Task: estimate the AM05 result for the rhombohedral Cs2O (11-20) surface (R-3m, rhombohedral) (6.4 Å film).
Answer: surface energy 0.24 J/m²

Q: What does DFT (PBE) give for the α-MoSi2 (001) surface (I4/mmm, tetragonal) (3.9 Å film) (remark: doubtful: it includes the strain energy of another functional's geometry)?
A: The surface energy is 2.31 J/m².

Q: What does DFT-LDA give for the trigonal Li5In4 (0001) surface (P-3m1, trigonal) (8.8 Å film) (remark: doubtful: it includes the strain energy of another functional's geometry)?
A: The surface energy is 0.70 J/m².

Task: estimate the PET-OMAD-S (machine-learned potential) result for the (11-20) surface of Cd2Hg2SeTe3 (R3m) (11.6 Å film).
Answer: surface energy 0.20 J/m²

Task: estimate the DFT-LDA result for the (110) surface of HfZr2N3 (I4/mmm) (9.2 Å film) (remark: doubtful: it includes the strain energy of another functional's geometry).
Answer: surface energy 1.99 J/m²

Task: estimate the DFT (PBE) result for the orthorhombic PdNiSi2 (100) surface (Pmn21, orthorhombic) (6.8 Å film).
Answer: surface energy 1.50 J/m²

Task: estimate the PW91 result for the hexagonal WP (11-20) surface (P-6m2, hexagonal) (6.4 Å film) (remark: doubtful: it includes the strain energy of another functional's geometry).
Answer: surface energy 2.22 J/m²

Q: What does r2SCAN meta-GGA give for the B2 CoFe (110) surface (Pm-3m, cubic) (9.9 Å film) (remark: doubtful: it includes the strain energy of another functional's geometry)?
A: The surface energy is 2.67 J/m².

Task: estimate the DFT (PBEsol) result for the (110) surface of NbRuCoAl (P4mm) (8.7 Å film).
Answer: surface energy 2.03 J/m²

Task: estimate the revPBE result for the beta-SbO2 (001) surface (3.9 Å film) (remark: doubtful: it includes the strain energy of another functional's geometry).
Answer: surface energy 0.75 J/m²

Q: What does DFT (PBEsol) give for the cubic TlAs (110) surface (F-43m, cubic) (13.5 Å film) (remark: doubtful: it includes the strain energy of another functional's geometry)?
A: The surface energy is 0.38 J/m².

Task: estimate the MACE-MPA-0+D3(BJ) (machine-learned potential) result for the rhombohedral Cd2Zn3S3Se2 (11-20) surface (R3m, rhombohedral) (4.0 Å film).
Answer: surface energy 0.45 J/m²

Q: What does RPBE+D3(BJ) give for the (001) surface of CsAgCl2 (Cmcm) (11.6 Å film) (remark: doubtful: it includes the strain energy of another functional's geometry)?
A: The surface energy is 0.47 J/m².

Task: estimate the DFT (PBEsol) result for the trigonal In2AsSb (11-20) surface (P3m1, trigonal) (8.9 Å film).
Answer: surface energy 0.38 J/m²

Task: estimate the PET-OMAD-S (machine-learned potential) result for the tetragonal PdAu (100) surface (P4/nmm, tetragonal) (5.7 Å film).
Answer: surface energy 1.49 J/m²

Q: What does optB88-vdW give for the trigonal SnGe2Se2Te (11-20) surface (P3m1, trigonal) (4.2 Å film) (remark: doubtful: it includes the strain energy of another functional's geometry)?
A: The surface energy is 0.33 J/m².

Q: What does r2SCAN meta-GGA give for the cubic Ti3Ag (111) surface (Pm-3m, cubic) (9.3 Å film)?
A: The surface energy is 1.85 J/m².

Task: estimate the DFT (PBE) result for the orthorhombic TaNbSb2 (010) surface (Imm2, orthorhombic) (7.4 Å film) (remark: doubtful: it includes the strain energy of another functional's geometry).
Answer: surface energy 1.58 J/m²

Task: estimate the vdW-DF2 result for the trigonal InAuNiSn (11-20) surface (P3m1, trigonal) (4.2 Å film) (remark: doubtful: it includes the strain energy of another functional's geometry).
Answer: surface energy 0.46 J/m²

Task: estimate the PW91 result for the (001) surface of rock-salt InAs (Fm-3m) (11.3 Å film).
Answer: surface energy 0.32 J/m²
Measurements on InAs (F-43m) find a surface energy of 0.43 J/m² (single crystal, (110) face, indentation).

Task: estimate the vdW-DF-cx result for the tetragonal YInN2 (110) surface (P4/mmm, tetragonal) (9.6 Å film) (remark: doubtful: it includes the strain energy of another functional's geometry).
Answer: surface energy 1.18 J/m²

Task: estimate the DFT-LDA result for the hexagonal Sc2Al (10-10) surface (P63/mmc, hexagonal) (4.2 Å film) (remark: doubtful: it includes the strain energy of another functional's geometry).
Answer: surface energy 1.75 J/m²

Task: estimate the DFT (PBEsol) result for the tetragonal NbAs (100) surface (I41md, tetragonal) (3.4 Å film).
Answer: surface energy 2.01 J/m²

Q: What does DFT-LDA give for the tetragonal NiCuAl2 (110) surface (P4/mmm, tetragonal) (6.2 Å film) (remark: doubtful: it includes the strain energy of another functional's geometry)?
A: The surface energy is 1.66 J/m².